First-principles data

[r2SCAN+rVV10] SH/H-terminated Ge(100)-(2×1) (one of each per dimer, all SH on the same side of the dimer row), band of the S-H stretch of weakly hydrogen-bonded SH bonded to Ge (the lower in wavenumber of 2 such; one mode per cell) at the reacting site after the step S-H* + Hf(NMe2)4 → S-Hf(NMe2)3* + HNMe2, 1.3 nm² cell (remark: the product may have lower forms): harmonic normal-mode frequency = 2495 cm-1, harmonic band position after H → D exchange = 1792 cm-1
[ωB97M-V/SMD//B3LYP-D4] the third intermediate in the aqueous cleavage of the Si-Si bond of SiHF-Si on an edge of a ten-atom cage cut from silicon and capped with H, as on a (100) face (a cluster model of silicon) by NH2O⁻, 3 further explicit waters, etchant at 1 mol/L, associative path; at this point: with the bond broken and a new group on the center: IAO charge on the central Si atom = 1.31 e, IAO atomic charge on the departing Si atom = -0.42 e
[r2SCAN with semicore states] In-Ga-O in the amorphous phase (In:Ga at. ratio 1:2), Ga atom (bonded to 4 O at 1.80 to 1.88 Å), defect-free, quenched sample 8 (remark: such values missed their lab check; a learned potential made the glass): ⁷¹Ga QCC (C_Q) = 23.9 MHz
[RPBE ΔSCF on r2SCAN+rVV10 geometries] bare W(110), surface W atom (bonded to H and 10 W, and to Ta of the adsorbate; 0.1 Å above the adsorbate-free surface's top heavy atom) beside intact adsorbed Ta(NMe2)5, coverage 0.88 per nm² (remark: its lab check passed, but had no case like this; partly dissociated, with a bond stretched by over 18%; at best metastable, as a reacted form is lower): W 4f7/2 BE (vs. E_F, one-point calibration to experiment) = 31.21 eV, W 4f7/2 CLS relative to the substrate component = -0.18 eV
[PBEsol] copper dialuminide (CuAl2) [I4/mcm, #140], Ar on Al's site near Al on Cu's site (remark: not checked against measurements): formation energy relative to that of off-center Ar on Cu's site = -1.41 eV
[r²SCAN] IGZO (InGaZnO4) [P2/m, #10], v_Ga-Zn_Ga pair, with its cations ordered, net spin 2 μB at charge 0 and 1 μB at charge -1 (remark: this method missed its lab check): (0/-) acceptor level above the valence band = 0.75 eV, (0/-) acceptor level below the conduction band = 1.04 eV
[HSE06] 3C-silicon carbide [F-43m, #216], Cr_Si, 3C polytype, charge 0, spin 1, about Td symmetry, nucleus: Cr with 4 C at 1.95 Å, part of the defect and with the most spin: local spin population from Voronoi analysis = 2.204 electrons, l = 0 projected spin population in the atom's PAW sphere = 0.022 electrons, local p-channel spin population (PAW-sphere projection) = -0.010 electrons, N_d↑ − N_d↓ in the atom's PAW sphere = 2.177 electrons
[r2SCAN+rVV10 on r2SCAN geometries] chlorinated α-Al2O3(0001), with 5.1 terminal Cl and 5.1 bridging OH per nm², recoil ejection of AlCl from the surface, kick along the outward normal to the group fragment of 1 Al and 1 Cl as a whole, which has 3 Al-O bonds to the surface and whose Al lies 2.09 Å below the highest atom, 1.37 nm² cell at 0 K (remark: not checked against measurements): frozen-atom removal energy (to take neutral fragment of 1 Al and 1 Cl far away with every atom frozen) = 11.25 eV